[PBEsol ΔSCF on r2SCAN+rVV10 geometries] α-cristobalite SiO2(101) slab terminated by 2.4 Me3SiO and 2.4 OH groups per nm² of surface, C atom (bonded to 3 H and C; one of 3 alike) of intact adsorbed AlEt3, θ = 0.61 nm⁻² (remark: its lab check passed, but had no case like this; one of several forms of this termination): core-level C 1s binding energy (from the vacuum level of the adsorbate-free surface, calibrated to one measured line) = 288.92 eV
[PBEsol ΔSCF on r2SCAN+rVV10 geometries] Ru(0001) surface with a monolayer of hydrogen adsorbed at fcc hollow sites, C atom (in C8H25MoN4; bonded to 3 H and N; one of 8 alike) of reacted Mo(NMe2)4 (turned into C8H25MoN4 (with H from the slab, on Ru)), θ = 0.99 nm⁻² (remark: its lab check passed, but had no case like this; other products may be lower): core-level C 1s binding energy (from the Fermi level, calibrated to one measured line) = 285.54 eV
[r2SCAN ΔSCF on r2SCAN+rVV10 geometries] bare α-Al2O3(0001), C atom (bonded to 3 H and N; one of 6 alike) of intact adsorbed SiH(NMe2)3, coverage 0.73 per nm² (remark: its lab check passed, but had no case like this): core-level C 1s binding energy (from the vacuum level of the adsorbate-free surface, calibrated to one measured line) = 291.49 eV
[r2SCAN ΔSCF on r2SCAN+rVV10 geometries] Mo(110) with half a monolayer of O adsorbed at three-fold hollows in a (2×1) pattern, C atom (bonded to 2 H and 2 C; C-C 1.52 Å; one of 3 alike) of intact adsorbed HexSH, θ = 0.89 nm⁻² (remark: its lab check passed, but had no case like this; at best metastable, as a reacted form is lower; the hole is probably overscreened in this small cell): core-level C 1s binding energy (from the Fermi level, calibrated to one measured line) = 284.58 eV
[PBEsol ΔSCF on r2SCAN+rVV10 geometries] hydroxylated monoclinic HfO2(-111), with 2.3 terminal OH and 2.3 bridging OH per nm², C atom (bonded to H, 2 C and Ru; one of 9 alike) of intact adsorbed RuCp2, coverage 0.76 per nm² (remark: its lab check passed, but had no case like this): core-level C 1s binding energy (from the vacuum level of the adsorbate-free surface, calibrated to one measured line) = 289.67 eV